First-principles data

r2SCAN predicts that Ni1 Sb1 Te1 (space group P2₁/c) has a 3d orbital population per Ni atom (occupied states) of 8.9, a centre of gravity of the occupied Ni 3d states with respect to the Fermi energy of -2.44 eV, a 5s orbital population per Sb atom (occupied states) of 1.8, a centre of gravity of the occupied Sb 5s states with respect to the Fermi energy of -9.51 eV, a 5p orbital population per Sb atom (occupied states) of 3.2 and a centre of gravity of the occupied Sb 5p states with respect to the Fermi energy of -3.63 eV.
r2SCAN gives Mo1 Nb2 Ta1 (space group P4/mmm) a 5d orbital population per Ta atom (occupied states) of 3.9, a centre of gravity of the occupied Ta 5d states with respect to the Fermi energy of -1.70 eV, a 4d orbital population per Nb atom (occupied states) of 4.2, a centre of gravity of the occupied Nb 4d states with respect to the Fermi energy of -1.86 eV, a 4d orbital population per Mo atom (occupied states) of 5.3 and a centre of gravity of the occupied Mo 4d states with respect to the Fermi energy of -1.88 eV.
r2SCAN+rVV10 gives C₁₂H₁₂N₄ (space group C2/c) a 2p orbital population per C atom (occupied states) of 2.8, a barycentre of the filled part of the C 2p band referenced to the valence band edge Ev of -5.49 eV, a 1s orbital population per H atom (occupied states) of 0.6, a barycentre of the filled part of the H 1s band referenced to the valence band edge Ev of -6.89 eV, a 2p orbital population per N atom (occupied states) of 3.6 and a barycentre of the filled part of the N 2p band referenced to the valence band edge Ev of -5.53 eV.
r2SCAN gives Sc2CoInC (space group P4/mmm) a 3d orbital population per Sc atom (occupied states) of 1.9, a centre of gravity of the occupied Sc 3d states with respect to the Fermi energy of -2.34 eV, a 3d orbital population per Co atom (occupied states) of 7.6, a centre of gravity of the occupied Co 3d states with respect to the Fermi energy of -2.70 eV, a 5s orbital population per In atom (occupied states) of 1.3 and a centre of gravity of the occupied In 5s states with respect to the Fermi energy of -6.25 eV.
r2SCAN gives Ca2Rh4PdAs3 (space group P-4m2) a 4p orbital population per As atom (occupied states) of 3.7 and a centre of gravity of the occupied As 4p states with respect to the Fermi energy of -4.51 eV.
r2SCAN gives CaCu5-type LaNi5 (space group P6/mmm) a 5d orbital population per La atom (occupied states) of 2.5, a centre of gravity of the occupied La 5d states with respect to the Fermi energy of -2.92 eV, a 4f orbital population per La atom (occupied states) of 0.3, a centre of gravity of the occupied La 4f states with respect to the Fermi energy of -1.85 eV, a 3d orbital population per Ni atom (occupied states) of 8.8 and a centre of gravity of the occupied Ni 3d states with respect to the Fermi energy of -1.90 eV.
r2SCAN gives Ga5 La3 O14 Pd1 (space group P321) a 4s orbital population per Ga atom (occupied states) of 0.5, a barycentre of the filled part of the Ga 4s band referenced to the valence band edge Ev of -5.51 eV, a 4p orbital population per Ga atom (occupied states) of 0.7, a barycentre of the filled part of the Ga 4p band referenced to the valence band edge Ev of -3.38 eV, a 2p orbital population per O atom (occupied states) of 4.9 and a barycentre of the filled part of the O 2p band referenced to the valence band edge Ev of -2.32 eV.
r2SCAN gives La1 Ni2 Si2 (space group P4/nmm) a 5d orbital population per La atom (occupied states) of 2.4, a centre of gravity of the occupied La 5d states with respect to the Fermi energy of -2.89 eV, a 4f orbital population per La atom (occupied states) of 0.2, a centre of gravity of the occupied La 4f states with respect to the Fermi energy of -1.99 eV, a 3d orbital population per Ni atom (occupied states) of 8.8 and a centre of gravity of the occupied Ni 3d states with respect to the Fermi energy of -2.20 eV.